Computed values

hexagonal Sr3Sc4Zn10 [P-6m2] / DFT-PBEsol / mean surface energy of the equilibrium morphology: 0.64 J/m^2 / surface area fraction of the dominant form on the equilibrium crystal shape: 61 % / flatness of the minimum-surface-energy crystal shape: 3.13 / elongation of the equilibrium crystal shape: 1 / degree of sphericity of the equilibrium crystal habit: 0.74 / E_form (5 nm NP): -0.171 eV per atom
RbV3O8 [P21/m] / DFT-r2SCAN / mean surface energy of the equilibrium morphology: 0.30 J/m^2 / surface area fraction of the dominant form on the equilibrium crystal shape: 34 % / flatness of the minimum-surface-energy crystal shape: 1.94 / elongation of the equilibrium crystal shape: 1.03 / degree of sphericity of the equilibrium crystal habit: 0.86 / E_form (5 nm NP): -2.493 eV per atom
anatase titanium dioxide / DFT-r2SCAN / mean surface energy of the equilibrium morphology: 0.71 J/m^2 / surface area fraction of the dominant form on the equilibrium crystal shape: 92 % / flatness of the minimum-surface-energy crystal shape: 1 / elongation of the equilibrium crystal shape: 1.5 / degree of sphericity of the equilibrium crystal habit: 0.85 / E_form (5 nm NP): -3.256 eV per atom [experimental value: mean surface energy 0.74 J/m² (anatase, anhydrous surface)]
monoclinic SbTe5 [C2] / r2SCAN+D4 / mean surface energy of the equilibrium morphology: 0.23 J/m^2 / surface area fraction of the dominant form on the equilibrium crystal shape: 27 %
tetragonal SrSnAs [P4/nmm] / r2SCAN+rVV10 / mean surface energy of the equilibrium morphology: 0.49 J/m^2 / surface area fraction of the dominant form on the equilibrium crystal shape: 64 % / flatness of the minimum-surface-energy crystal shape: 1.13 / elongation of the equilibrium crystal shape: 1 / degree of sphericity of the equilibrium crystal habit: 0.80 / E_form (5 nm NP): -0.771 eV per atom
triclinic sodium niobate (NaNbO3) [P-1] / DFT-r2SCAN (remark: with most of the surface rearranged) / mean surface energy of the equilibrium morphology: 0.41 J/m^2 / surface area fraction of the dominant form on the equilibrium crystal shape: 33 % / flatness of the minimum-surface-energy crystal shape: 1.39 / elongation of the equilibrium crystal shape: 2.08 / degree of sphericity of the equilibrium crystal habit: 0.81 / E_form (5 nm NP): -2.627 eV per atom
CsCu4As2 [R-3m] / r2SCAN+rVV10 / mean surface energy of the equilibrium morphology: 0.72 J/m^2 / surface area fraction of the dominant form on the equilibrium crystal shape: 29 % / flatness of the minimum-surface-energy crystal shape: 1.4 / elongation of the equilibrium crystal shape: 1 / degree of sphericity of the equilibrium crystal habit: 0.93 / E_form (5 nm NP): -0.105 eV per atom
tetragonal Sc5Zr2N9 [P4/mmm] / DFT-r2SCAN / mean surface energy of the equilibrium morphology: 0.91 J/m^2 / surface area fraction of the dominant form on the equilibrium crystal shape: 51 % / flatness of the minimum-surface-energy crystal shape: 2.27 / elongation of the equilibrium crystal shape: 1 / degree of sphericity of the equilibrium crystal habit: 0.77 / E_form (5 nm NP): -1.719 eV per atom
RHO-type zeolite silica [Im-3m] / BEEF-vdW (remark: with most of the surface rearranged) / mean surface energy of the equilibrium morphology: 0.50 J/m^2 / surface area fraction of the dominant form on the equilibrium crystal shape: 100 % / flatness of the minimum-surface-energy crystal shape: 1 / elongation of the equilibrium crystal shape: 1 / degree of sphericity of the equilibrium crystal habit: 0.85 / E_form (5 nm NP): -2.649 eV per atom [experimental value: SiO2 (phase not stated): mean surface energy 0.3 J/m²]
cubic copper(I) oxide (Cu2O) [Pn-3m] / DFT-r2SCAN (remark: with most of the surface rearranged) / mean surface energy of the equilibrium morphology: 0.86 J/m^2 / flatness of the minimum-surface-energy crystal shape: 1 / elongation of the equilibrium crystal shape: 1 / degree of sphericity of the equilibrium crystal habit: 0.92 / E_form (5 nm NP): -0.398 eV per atom
hexagonal Zr2BiN [P63/mmc] / DFT-r2SCAN / mean surface energy of the equilibrium morphology: 1.05 J/m^2 / surface area fraction of the dominant form on the equilibrium crystal shape: 49 % / flatness of the minimum-surface-energy crystal shape: 1.14 / elongation of the equilibrium crystal shape: 1 / degree of sphericity of the equilibrium crystal habit: 0.95 / E_form (5 nm NP): -0.923 eV per atom
hexagonal Y2Ni2I [P63/mmc] / DFT-r2SCAN / mean surface energy of the equilibrium morphology: 0.64 J/m^2 / surface area fraction of the dominant form on the equilibrium crystal shape: 55 % / flatness of the minimum-surface-energy crystal shape: 2.95 / elongation of the equilibrium crystal shape: 1 / degree of sphericity of the equilibrium crystal habit: 0.77 / E_form (5 nm NP): -0.578 eV per atom
orthorhombic CsCu6O8 [Pmmm] / DFT-r2SCAN (remark: with most of the surface rearranged) / mean surface energy of the equilibrium morphology: 0.41 J/m^2 / surface area fraction of the dominant form on the equilibrium crystal shape: 47 % / flatness of the minimum-surface-energy crystal shape: 2.16 / elongation of the equilibrium crystal shape: 1.51 / degree of sphericity of the equilibrium crystal habit: 0.77 / E_form (5 nm NP): -0.750 eV per atom
cubic Hg3S2F2 [I213] / DFT-r2SCAN (remark: with most of the surface rearranged) / mean surface energy of the equilibrium morphology: 0.35 J/m^2 / surface area fraction of the dominant form on the equilibrium crystal shape: 85 % / flatness of the minimum-surface-energy crystal shape: 1 / elongation of the equilibrium crystal shape: 1 / degree of sphericity of the equilibrium crystal habit: 0.93 / E_form (5 nm NP): -0.848 eV per atom
cubic ZIS [Fd-3m] / r2SCAN+rVV10 / mean surface energy of the equilibrium morphology: 0.67 J/m^2 / flatness of the minimum-surface-energy crystal shape: 1 / elongation of the equilibrium crystal shape: 1 / degree of sphericity of the equilibrium crystal habit: 0.98 / E_form (5 nm NP): -0.729 eV per atom
Ta14W2Sb [I4/mmm] / r2SCAN+rVV10 / mean surface energy of the equilibrium morphology: 1.74 J/m^2 / surface area fraction of the dominant form on the equilibrium crystal shape: 57 % / flatness of the minimum-surface-energy crystal shape: 2.56 / elongation of the equilibrium crystal shape: 1 / degree of sphericity of the equilibrium crystal habit: 0.77 / E_form (5 nm NP): 0.287 eV per atom
BaCu2O4 [Cmmm] / r2SCAN+rVV10 / mean surface energy of the equilibrium morphology: 0.62 J/m^2 / surface area fraction of the dominant form on the equilibrium crystal shape: 73 % / flatness of the minimum-surface-energy crystal shape: 1.48 / elongation of the equilibrium crystal shape: 1.33 / degree of sphericity of the equilibrium crystal habit: 0.79 / E_form (5 nm NP): -1.383 eV per atom
delafossite YCuO2 [R-3m] / r2SCAN+U / mean surface energy of the equilibrium morphology: 0.88 J/m^2 / surface area fraction of the dominant form on the equilibrium crystal shape: 83 % / flatness of the minimum-surface-energy crystal shape: 1 / elongation of the equilibrium crystal shape: 1.48 / degree of sphericity of the equilibrium crystal habit: 0.84 / E_form (5 nm NP): -2.554 eV per atom
TaNbSb [P4/nmm] / DFT-r2SCAN / mean surface energy of the equilibrium morphology: 0.33 J/m^2 / surface area fraction of the dominant form on the equilibrium crystal shape: 83 % / flatness of the minimum-surface-energy crystal shape: 9.35 / elongation of the equilibrium crystal shape: 1 / degree of sphericity of the equilibrium crystal habit: 0.46
NaZn3InTe5 [P213] / r2SCAN+rVV10 / mean surface energy of the equilibrium morphology: 0.34 J/m^2 / flatness of the minimum-surface-energy crystal shape: 1 / elongation of the equilibrium crystal shape: 1 / degree of sphericity of the equilibrium crystal habit: 0.90 / E_form (5 nm NP): -0.495 eV per atom
tetragonal Na2CdOsN4 [I-42m], face: (0 0 1) / DFT-r2SCAN / mean surface energy of the equilibrium morphology: 0.68 J/m^2 / surface area fraction of the dominant form on the equilibrium crystal shape: 70 % / flatness of the minimum-surface-energy crystal shape: 1 / elongation of the equilibrium crystal shape: 1.1 / degree of sphericity of the equilibrium crystal habit: 0.92 / E_form (5 nm NP): 0.123 eV per atom
2H-barium manganite [P63/mmc] / DFT-r2SCAN / mean surface energy of the equilibrium morphology: 0.81 J/m^2 / surface area fraction of the dominant form on the equilibrium crystal shape: 67 % / flatness of the minimum-surface-energy crystal shape: 1 / elongation of the equilibrium crystal shape: 2.05 / degree of sphericity of the equilibrium crystal habit: 0.87 / E_form (5 nm NP): -2.526 eV per atom
hexagonal Cs2RbPd3In5 [P-6m2] / r2SCAN+rVV10 / mean surface energy of the equilibrium morphology: 0.18 J/m^2 / surface area fraction of the dominant form on the equilibrium crystal shape: 71 % / flatness of the minimum-surface-energy crystal shape: 4.96 / elongation of the equilibrium crystal shape: 1 / E_form (5 nm NP): -0.259 eV per atom
RbY3(CN2)5 [P21/m] / DFT-r2SCAN / mean surface energy of the equilibrium morphology: 0.35 J/m^2 / surface area fraction of the dominant form on the equilibrium crystal shape: 64 % / flatness of the minimum-surface-energy crystal shape: 2.81 / elongation of the equilibrium crystal shape: 1.88 / E_form (5 nm NP): -0.819 eV per atom